When wurtzite SiGe (space group P63mc, #186) (-1.6% biaxial strain in the (0001) plane) is calculated with DFT-PBEsol, the average volume per atom is 20.6 A^3/atom.
When AlSb (space group F-43m) (+5.4% shear strain between [001] and [110]) is calculated with GW (G0W0 from PBE), the calculated VBM–CBM gap is 1.33 eV. As measured, unstrained AlSb (F-43m) has a band gap of 1.63 eV (300 K, bulk).
We ran DFT-PBEsol on the yttrium bismuth arsenide Y4BiAs3 (space group Pm-3m, #221) and found that its average volume per atom is 25.5 A^3/atom.
We ran DFT-r2SCAN on the hafnium zirconium nitride HfZr2N3 (space group P-3m1, #164) and found that its DOS within ~0.2 eV of EF is 0.304 states/eV per atom.